Q: What does r2SCAN+DMFT at 600 K with a fixed double counting, paramagnetic give for Co4Ni3 [P6_3/m] (double counting: fixed, kelvin: 600)?
A: The paramagnetic DMFT band gap is 0.0 eV.

Task: estimate the r2SCAN+DMFT at 600 K with a fixed double counting, paramagnetic result for V2MnSi6 [C222] (double counting: fixed, kelvin: 600).
Answer: paramagnetic DMFT band gap 0.0 eV

Q: What does PBEsol+DMFT at 600 K with U = 4 eV, paramagnetic give for FeWN2 [P6_3/mmc] (u: 4.0, double counting: following, bands: pbesol, kelvin: 600)?
A: The paramagnetic DMFT band gap is 0.0 eV, the largest persistent on-site moment along one axis in the paramagnetic DMFT solution is 3.47 μ_B and the maximum root-mean-square z component of the instantaneous local moment in DMFT is 3.59 μ_B.

Q: What does r2SCAN+DMFT at 600 K, paramagnetic give for hausmannite (manganese(II,III) oxide) (double counting: following, kelvin: 600)?
A: The paramagnetic DMFT band gap is 2.4 eV, the largest persistent on-site moment along one axis in the paramagnetic DMFT solution is 4.80 μ_B and the maximum root-mean-square z component of the instantaneous local moment in DMFT is 4.82 μ_B.